Computed values

## amorphous In-Ga-Zn oxide (In:Ga:Zn = 3:1:1), O atom (bonded to 2 In and 1 Ga; to 2 In and 2 Ga without the defect; 3.57 Å from the defect) at interstitial H (charge +1; as a hydroxyl; nearest metals In at 2.5 Å, In at 2.8 Å, In at 2.9 Å, In at 3.1 Å and In at 3.1 Å)
r²SCAN results
remark: such values missed their lab check; a learned potential made the glass
C_Q(¹⁷O): 4.64 MHz
electric-field-gradient (EFG) asymmetry η: 0.51

## amorphous In-Ga-Zn oxide (In:Ga:Zn = 1:2:1), O atom (bonded to 2 Ga and 2 Zn at 1.84 to 2.44 Å), defect-free, quenched sample 1
r²SCAN results
remark: such values missed their lab check; a learned potential made the glass
C_Q(¹⁷O): 3.95 MHz
electric-field-gradient (EFG) asymmetry η: 0.73

## amorphous oxide of In and Ga in the atomic ratio 1:1, O atom (bonded to 1 In and 3 Ga at 1.88 to 2.27 Å), pristine, quenched model 2
HSE06 on r2SCAN geometries results
remark: such values missed their lab check; a learned potential made the glass
C_Q(¹⁷O): -2.85 MHz

## amorphous mixed oxide of indium, gallium and zinc in the atomic proportions 3:1:2, O atom (bonded to 2 In and 1 Ga at 1.85 to 2.20 Å), pristine, quenched model 1
r2SCAN with semicore states results
remark: such values missed their lab check; a learned potential made the glass
C_Q(¹⁷O): 4.35 MHz

## amorphous oxide of In and Zn in the atomic ratio 1:5, O atom (bonded to 4 Zn; 2.86 Å from the defect) at interstitial H (charge -1; as H on metal; nearest metals Zn at 1.6 Å, Zn at 1.7 Å, Zn at 2.4 Å, Zn at 2.6 Å and Zn at 3.1 Å)
HSE06 on r2SCAN geometries results
remark: such values missed their lab check; a learned potential made the glass; usually not the lowest form at this charge
C_Q(¹⁷O): -2.71 MHz

## amorphous mixed oxide of indium, gallium and zinc in the atomic proportions 1:3:6, O atom (bonded to 1 Ga and 2 Zn; to 1 Ga and 3 Zn without the defect; 3.81 Å from the defect) at an O vacancy holding two H (charge 0; as two H on metals; the missing O was bonded to 1 In, 1 Ga and 2 Zn; nearest metals Ga at 1.8 Å, Zn at 1.8 Å, Zn at 2.5 Å, In at 2.9 Å and Zn at 3.5 Å)
r²SCAN results
remark: such values missed their lab check; a learned potential made the glass; includes a lasting rearrangement of the glass
C_Q(¹⁷O): 5.86 MHz
electric-field-gradient (EFG) asymmetry η: 0.46

## amorphous mixed oxide of indium, gallium and zinc in the atomic proportions 4:2:3, O atom (bonded to 2 Ga and 1 Zn at 1.81 to 1.95 Å), pristine, quenched model 1
LAK on r2SCAN geometries results
remark: such values missed their lab check; a learned potential made the glass
C_Q(¹⁷O): 3.96 MHz

## amorphous InGaZnO4 of low density (5.53 g/cm³), O atom (bonded to 2 Ga and 2 Zn; 3.84 Å from the defect) at an O vacancy (charge +2; the missing O was bonded to 1 In, 2 Ga and 1 Zn; nearest metals Ga at 2.1 Å, Ga at 2.2 Å, In at 2.5 Å, Zn at 2.8 Å and Ga at 3.7 Å)
LAK on r2SCAN geometries results
remark: such values missed their lab check; a learned potential made the glass
C_Q(¹⁷O): -3.16 MHz

## amorphous oxide of In and Zn in the atomic ratio 5:1, O atom (bonded to 3 In and 1 Zn; 3.80 Å from the defect) at interstitial H (charge +1; as a hydroxyl; nearest metals In at 2.5 Å, In at 2.7 Å, In at 2.8 Å, In at 2.8 Å and In at 2.9 Å)
r²SCAN results
remark: such values missed their lab check; a learned potential made the glass
C_Q(¹⁷O): -3.02 MHz
electric-field-gradient (EFG) asymmetry η: 0.44

## amorphous In-Ga-Zn oxide (In:Ga:Zn = 2:1:2), O atom (bonded to 3 In and 1 Zn at 2.05 to 2.32 Å), defect-free, quenched sample 1
r²SCAN results
remark: such values missed their lab check; a learned potential made the glass
C_Q(¹⁷O): -2.91 MHz
electric-field-gradient (EFG) asymmetry η: 0.30

## amorphous mixed oxide of indium, gallium and zinc in the atomic proportions 2:1:1, O atom (bonded to 3 In at 2.07 to 2.19 Å), pristine, quenched model 5
r²SCAN results
remark: such values missed their lab check; a learned potential made the glass
C_Q(¹⁷O): 4.93 MHz
electric-field-gradient (EFG) asymmetry η: 0.63

## amorphous mixed oxide of indium, gallium and zinc in the atomic proportions 2:1:3, O atom (bonded to 1 In, 2 Ga and 1 Zn; 2.90 Å from the defect) at an O vacancy (charge 0; the missing O was bonded to 2 In and 1 Zn; nearest metals Zn at 1.7 Å, In at 1.9 Å, In at 2.1 Å, In at 3.3 Å and Zn at 3.5 Å)
LAK on r2SCAN geometries results
remark: such values missed their lab check; a learned potential made the glass; it may ionize in a larger cell
C_Q(¹⁷O): 3.72 MHz

## amorphous mixed oxide of indium, gallium and zinc in the atomic proportions 5:1:6, O atom (neighbours Zn at 2.05 Å (which has 5 O), In at 2.12 Å (5 O), In at 2.17 Å (5 O), Zn at 2.19 Å (4 O); 2.44 Å from the defect) at an O vacancy holding two H (charge 0; as two H on metals; the missing O was bonded to 1 In and 3 Zn; nearest metals Zn at 1.9 Å, Zn at 1.9 Å, In at 2.1 Å, Zn at 2.2 Å and In at 3.6 Å)
r²SCAN results
remark: such values missed their lab check; a learned potential made the glass
C_Q(¹⁷O): -3.11 MHz
electric-field-gradient (EFG) asymmetry η: 0.76

## amorphous In-Ga-Zn oxide (In:Ga:Zn = 1:4:1), O atom (bonded to 1 Ga and 2 Zn at 1.80 to 1.99 Å), defect-free, quenched sample 2
LAK on r2SCAN geometries results
remark: such values missed their lab check; a learned potential made the glass
C_Q(¹⁷O): 3.37 MHz

## amorphous oxide of In and Ga in the atomic ratio 2:1, O atom (of a hydroxyl; neighbours In at 2.19 Å (which has 6 O), In at 2.23 Å (6 O), In at 2.40 Å (5 O); H at 0.980 Å; 0.98 Å from the defect) at interstitial H (charge +1; as a hydroxyl; nearest metals In at 2.6 Å, In at 2.6 Å, In at 2.9 Å, In at 3.2 Å and Ga at 3.4 Å)
HSE06 on r2SCAN geometries results
remark: such values missed their lab check; a learned potential made the glass
C_Q(¹⁷O): -5.84 MHz
electric-field-gradient (EFG) asymmetry η: 0.51

## amorphous mixed oxide of indium, gallium and zinc in the atomic proportions 1:1:4, O atom (bonded to 2 In and 1 Zn; 3.35 Å from the defect) at interstitial H (charge +1; as a hydroxyl; nearest metals Ga at 2.4 Å, Zn at 2.6 Å, In at 2.6 Å, Ga at 3.1 Å and Ga at 3.5 Å)
LAK on r2SCAN geometries results
remark: such values missed their lab check; a learned potential made the glass
C_Q(¹⁷O): 5.47 MHz

## amorphous mixed oxide of indium, gallium and zinc in the atomic proportions 1:1:2, O atom (bonded to 1 In, 1 Ga and 2 Zn at 1.89 to 2.49 Å), pristine, quenched model 2
r²SCAN results
remark: such values missed their lab check; a learned potential made the glass
C_Q(¹⁷O): 4.15 MHz
electric-field-gradient (EFG) asymmetry η: 0.33

## amorphous Ga-Zn oxide (Ga:Zn = 1:5), O atom (bonded to 4 Zn; 3.30 Å from the defect) at an O vacancy (charge 0; the missing O was bonded to 4 Zn; nearest metals Zn at 1.5 Å, Zn at 1.6 Å, Zn at 2.3 Å, Zn at 2.4 Å and Zn at 3.6 Å)
r²SCAN results
remark: such values missed their lab check; a learned potential made the glass
C_Q(¹⁷O): -2.40 MHz
electric-field-gradient (EFG) asymmetry η: 0.28

## non-crystalline Ga$_2$O$_3$, O atom (bonded to 3 Ga at 1.81 to 1.97 Å), pristine, quenched model 4
r2SCAN with semicore states results
remark: such values missed their lab check; a learned potential made the glass
C_Q(¹⁷O): 5.57 MHz

## amorphous mixed oxide of indium, gallium and zinc in the atomic proportions 2:2:1, O atom (bonded to 2 In and 1 Zn; 2.96 Å from the defect) at interstitial H (charge -1; as H on metal; nearest metals Zn at 1.6 Å, In at 2.1 Å, Ga at 2.7 Å, In at 2.8 Å and In at 3.3 Å)
r²SCAN results
remark: such values missed their lab check; a learned potential made the glass; usually not the lowest form at this charge; includes a lasting rearrangement of the glass
C_Q(¹⁷O): 4.88 MHz
electric-field-gradient (EFG) asymmetry η: 0.38

## amorphous In-Ga oxide (In:Ga = 3:1), O atom (bonded to 4 In at 2.29 to 2.33 Å), defect-free, quenched sample 4
LAK on r2SCAN geometries results
remark: such values missed their lab check; a learned potential made the glass; the sign means little, as η is near 1
C_Q(¹⁷O): 2.54 MHz

## non-crystalline In$_2$O$_3$, O atom (bonded to 3 In; to 4 In without the defect; 3.58 Å from the defect) at an O vacancy holding one H (charge -1; as H on metal; the missing O was bonded to 3 In; nearest metals In at 1.8 Å, In at 1.9 Å, In at 2.2 Å, In at 3.5 Å and In at 3.5 Å)
r²SCAN results
remark: such values missed their lab check; a learned potential made the glass; it may ionize in a larger cell; metals trap two of the electrons, and in HSE06 such forms are almost never as stable as charge +1
C_Q(¹⁷O): 3.56 MHz
electric-field-gradient (EFG) asymmetry η: 0.27

## amorphous oxide of In and Zn in the atomic ratio 1:3, O atom (bonded to 2 In and 2 Zn; 3.24 Å from the defect) at an O vacancy holding one H (charge +1; as H on metal; the missing O was bonded to 1 In and 3 Zn; nearest metals In at 1.9 Å, Zn at 2.0 Å, Zn at 2.0 Å, Zn at 2.3 Å and Zn at 3.4 Å)
LAK on r2SCAN geometries results
remark: such values missed their lab check; a learned potential made the glass; includes a lasting rearrangement of the glass
C_Q(¹⁷O): 2.84 MHz

## amorphous mixed oxide of indium, gallium and zinc in the atomic proportions 4:1:1, O atom (bonded to 1 In, 1 Ga and 1 Zn; 3.00 Å from the defect) at interstitial H (charge +1; as a hydroxyl; nearest metals Ga at 2.4 Å, In at 2.7 Å, In at 2.7 Å, Ga at 2.9 Å and Ga at 3.1 Å)
r²SCAN results
remark: such values missed their lab check; a learned potential made the glass
C_Q(¹⁷O): 5.41 MHz
electric-field-gradient (EFG) asymmetry η: 0.11